First-principles data

crystal & symmetry & system & theory & remark & highest phonon wavenumber at q = 0 (without LO–TO splitting) [cm^-1] \\
\hline
monoclinic ScBrI$_{2}$ & P2$_{1}$/m, monoclinic & - & r2SCAN+D3(BJ) & without LO-TO splitting & 255 \\
orthorhombic Zr$_{4}$W$_{4}$Al$_{3}$Ga & Amm2, orthorhombic & cell parameters taken from Zr$_{4}$Nb$_{4}$Al$_{3}$Ga & PET-OMAD-S (machine-learned potential) & without LO-TO splitting & 340 \\
tetragonal LaAgOSe & P4/nmm, tetragonal & - & MACE-MPA-0 (machine-learned potential) & without LO-TO splitting & 423 \\
rhombohedral Li$_{4}$RaSb$_{2}$ & R$\bar{3}$m, rhombohedral & +1% biaxial strain parallel to (0001), zero out-of-plane strain & r2SCAN meta-GGA & without LO-TO splitting & 344 \\
monoclinic Br$_{2}$ICl & C2/m, monoclinic & (001) biaxial strain, ε = +1.5% & HSE06+D3 & without LO-TO splitting & 278 \\
SrCaSb2O4Cl2 & Amm2 & - & MACE-MPA-0+D3(BJ) (machine-learned potential) & without LO-TO splitting & 603 \\
rhombohedral LaMnCo$_{2}$ & R$\bar{3}$m, rhombohedral & - & r2SCAN meta-GGA & without LO-TO splitting & 268 \\
MgAgAl4 & C2/m & +2.4% biaxial strain in the (001) plane & DFT (PBEsol) & without LO-TO splitting & 318 \\
A15 Ti$_{3}$Pd & - & - & r2SCAN meta-GGA & without LO-TO splitting & 295 \\
trigonal TePBr & P3m1, trigonal & - & HSE06+D3(BJ) & without LO-TO splitting & 361 \\
rhombohedral La$_{4}$Sc & R$\bar{3}$m, rhombohedral & P = 2 GPa & DFT (PBEsol) & without LO-TO splitting & 156 \\
GaAlNSb & R3m & - & r2SCAN meta-GGA & without LO-TO splitting & 690 \\
WSe3 & Im-3 & -3% biaxial strain in the (001) plane & r2SCAN meta-GGA & without LO-TO splitting & 295 \\
tetragonal LaLuV$_{2}$O$_{8}$ & I$\bar{4}$m2, tetragonal & (001) biaxial strain, ε = +0.5% & DFT (PBEsol) & without LO-TO splitting & 893 \\
triclinic InAu$_{2}$AsS$_{4}$ & P1, triclinic & P = 2 GPa & DFT (PBEsol) & without LO-TO splitting & 360 \\
rhombohedral Al$_{5}$As$_{2}$Bi$_{3}$ & R3m, rhombohedral & cell parameters taken from Al$_{5}$As$_{2}$Sb$_{3}$ & r2SCAN meta-GGA & without LO-TO splitting & 380 \\
cubic IrRhIn$_{2}$ & Fm$\bar{3}$m, cubic & - & PET-MAD-S 1.6 (machine-learned potential) & without LO-TO splitting & 171 \\
cubic AgTl$_{2}$AlF$_{6}$ & Fm$\bar{3}$m, cubic & - & DFT (PBEsol) & without LO-TO splitting & 555 \\
Ta2Pb & I4/mmm & -2.4% biaxial strain in the (110) plane & DFT (PBEsol) & without LO-TO splitting & 176 \\
rhombohedral CsGeH$_{3}$ & R3m, rhombohedral & - & DFT (PBEsol) & without LO-TO splitting & 1629 \\
tetragonal BaCaLa$_{2}$Ir & P4/mmm, tetragonal & - & PET-OMAD-S (machine-learned potential) & without LO-TO splitting & 188 \\
monoclinic Ca$_{2}$Cd$_{3}$Se$_{4}$Te & Cm, monoclinic & - & HSE06 hybrid DFT & without LO-TO splitting & 200 \\
orthorhombic BaMg$_{2}$SeS$_{2}$ & Immm, orthorhombic & - & r2SCAN meta-GGA & without LO-TO splitting & 305 \\
hexagonal Co$_{5}$In & P$\bar{6}$2m, hexagonal & - & DFT (PBEsol) & without LO-TO splitting & 271 \\